Simulation summary

According to PET-MAD-S 1.6 (machine-learned potential), RaPH [R3m] has a cell volume per atom of 26.3 Å3/atom. According to r²SCAN, tetragonal ordered ZnGe0.5Si0.5P2 [I-4] (remark: without LO-TO splitting) has a highest phonon wavenumber at q = 0 (without LO–TO splitting) of 472 cm⁻¹. According to PET-OMat-S (machine-learned potential), rhombohedral PtFe3 [R-3m] has a min. optical phonon freq. at Γ (imag. as negative) of 65.23 cm⁻¹. At the SevenNet-l3i5 (machine-learned potential) level, orthorhombic ordered Hf0.5Ti0.5B2 [Pmmm] shows a min. optical phonon freq. at Γ (imag. as negative) of 179.3 cm⁻¹. According to r²SCAN, monoclinic V3Ru2Ir [C2/m] has a mass density of 11.18 g/cm3, an average distance from each atom to its closest neighbor of 2.557 Å, a unit cell dimension a of 7.862 Å, a lattice parameter b of 4.011 Å, a unit-cell parameter c of 5.210 Å and a cell angle beta (conventional cell) of 98.34 °. According to HSE06, trigonal Al5BN6 [P31m] (+3% strain along [0001], no Poisson relaxation) has a theoretical E_gap of 5.78 eV. At the r2SCAN+rVV10 level, monoclinic SbSeS [Cm] shows a hole effective mass mh* harmonically averaged over directions of 0.527 m_e. According to GGA-PBEsol, trigonal Al3NPAs [P3m1] (+1% (11-20) biaxial strain) has a cell volume per atom of 17.7 Å3/atom. According to rSCAN, orthorhombic Ti3TaNb2W3Al3 [Cmm2] (remark: doubtful: it includes the strain energy of another functional's geometry) has a formation energy from the elements of -0.25 eV per atom. At the WC level, C49 ZrSi2 shows a DOS within ~0.2 eV of EF of 0.236 states/eV per atom. According to HSE06, PbHg4S4Se [R3m] has a theoretical Eg (direct) of 0.809 eV. At the r²SCAN level, cubic CaZnAgGa [F-43m] (at the lattice parameters of CaMgAgGa) shows a DOS within ~0.2 eV of EF of 0.415 states/eV per atom, a Fermi-surface average of vF of 7.830 10⁵ m/s, an unscreened plasma energy averaged over polarisation directions of 5.702 eV and a directionally averaged resistivity–mean free path product of 13.07 10⁻¹⁶ Ω m². At the r2SCAN+D3(BJ) level, Pt2Se3Te [P3m1] (-2% uniaxial strain along [1-100]) shows a DOS within ~0.2 eV of EF of 0.242 states/eV per atom, a strain energy of 3.151 meV/atom and a uniaxial normal stress (compression negative) of -2.290 GPa. According to GGA-PBEsol, orthorhombic NbW [Cmmm] has an electron-phonon coupling strength λ of 0.273 and a 300 K electron mean free path of 16.27 nm. According to rev-vdW-DF2, tetragonal Ni2Al3 [I4/mmm] has a DOS within ~0.2 eV of EF of 0.273 states/eV per atom. According to GGA-PBEsol, rhombohedral Lu4S [R-3m] has a cell volume per atom of 24.9 Å3/atom.